Calculated properties

Formula	Symmetry	Case	Theory	Computed band gap [eV]	observed
AlPb2Cl7	P31m	-	r²SCAN+rVV10	3.70	-
AlHSe	No. 12	-	r²SCAN+rVV10	2.75	-
RbAgBr3	I4/mmm	no spin	HSEsol	0.00	-
AgIn<sub>3</sub>La<sub>2</sub>	No. 156	-	HSE06	0.00	-
BaSc<sub>2</sub>Te<sub>6</sub>Zr	No. 149	-	HSE06	0.85	-
B<sub>4</sub>F<sub>4</sub>O<sub>4</sub>	No. 139	-	r²SCAN0	9.48	-
F<sub>5</sub>Fr<sub>2</sub>OTa	No. 107	-	HSE06	6.77	-
GaMg<sub>3</sub>N<sub>3</sub>	No. 160	-	HSE06	2.47	-
BeLiN	No. 62	-	an optimally tuned hybrid	3.63	-
lithium orthoniobate	No. 31	-	HSE06	7.12	-
ClCsORb<sub>2</sub>	No. 140	-	PBEsol	0.59	-
F<sub>5</sub>FeRb<sub>2</sub>	No. 62	-	r²SCAN+U	3.87	-
C<sub>2</sub>Li<sub>2</sub>MgO<sub>6</sub>	No. 12	-	HSE06	6.81	-
Bi4Ti3O12	I4/mmm	-	HSE06	2.84	Bi4Ti3O12 (phase not stated): band gap 3.1 eV
Ba<sub>2</sub>O<sub>6</sub>SrTe	No. 225	-	HSE06	5.42	-
Ca<sub>2</sub>FFeGaO<sub>5</sub>	No. 9	-	r²SCAN+U	0.75	-
CaCl<sub>6</sub>CsY	No. 149	-	PBE	5.41	-
27R-silicon carbide	-	-	PBE	2.02	SiC (6H, P63mc): band gap 3.0 eV (indirect)
HfS<sub>2</sub>Se<sub>2</sub>Zr	No. 156	-	HSE06	1.32	-
Tl2SnBr6	Fm-3m	-	HSEsol	2.14	-
KNbS<sub>3</sub>	No. 63	-	HSEsol	0.95	-
Li<sub>3</sub>O<sub>4</sub>Ru	No. 13	-	r2SCAN	1.48	-
NaSbSr	No. 129	-	HSE06	1.56	-
Al<sub>3</sub>B<sub>2</sub>O<sub>20</sub>P<sub>5</sub>	No. 4	-	DD-r²SCANH	10.71	-
rhombohedral cesium germanium tribromide	No. 160	-	HSE06	1.89	-
BaP<sub>4</sub>	No. 119	-	HSE06	0.80	-
EuPt3In	R-3m	-	PBE	0.00	-
Cl<sub>4</sub>O<sub>2</sub>Rb<sub>3</sub>Sb	No. 127	-	HSE06	3.00	-
PdSnTh	No. 216	-	r²SCAN+rVV10	0.43	-
Cs4RbAu5	P4/m	-	DD-r²SCANH with spin-orbit coupling	1.52	-
Co<sub>5</sub>P<sub>3</sub>W	No. 38	-	r2SCAN	0.00	-
BiClH<sub>2</sub>Na<sub>6</sub>	No. 31	-	DD-RSH-CAM with spin-orbit coupling	2.45	-